Task: estimate the r2SCAN+U result for BaFe<sub>4</sub>O<sub>7</sub> [P6<sub>3</sub>/m].
Answer: F<sub>vib</sub>(50 K) 63 meV atom⁻¹, F<sub>vib</sub>(100 K) 61 meV atom⁻¹, F<sub>vib</sub>(200 K) 51 meV atom⁻¹, F<sub>vib</sub>(298 K) 34 meV atom⁻¹, F<sub>vib</sub>(600 K) -56 meV atom⁻¹ and F<sub>vib</sub>(1000 K) -231 meV atom⁻¹

Task: estimate the r2SCAN + SOC result for hole transport in La<sub>4</sub>O<sub>12</sub>Ti<sub>3</sub> [R-3].
Answer: Seebeck coefficient α for a doping density of 1e+18/cm³ at 300 K 696 μV K⁻¹, Seebeck coefficient α for a doping density of 1e+19/cm³ at 300 K 499 μV K⁻¹, Seebeck coefficient α for a doping density of 1e+20/cm³ at 300 K 308 μV K⁻¹ and Seebeck coefficient α for a doping density of 1e+21/cm³ at 300 K 141 μV K⁻¹

Task: estimate the HSE06 + SOC result for hole transport in spinel Se<sub>4</sub>Y<sub>2</sub>Zn.
Answer: Seebeck coefficient α for a doping density of 1e+18/cm³ at 300 K 494 μV K⁻¹, Seebeck coefficient α for a doping density of 1e+19/cm³ at 300 K 298 μV K⁻¹, Seebeck coefficient α for a doping density of 1e+20/cm³ at 300 K 124 μV K⁻¹ and Seebeck coefficient α for a doping density of 1e+21/cm³ at 300 K 34 μV K⁻¹

Task: estimate the r2SCAN+rVV10 and r2SCAN result for BiS<sub>3</sub>Sb [Pnma].
Answer: strongest IR peak position 117 cm^-1, integrated IR intensity (strongest peak) 1680 km/mol, sum of infrared (IR) band intensities 3834 km/mol and highest polar longitudinal optical phonon frequency 314 cm^-1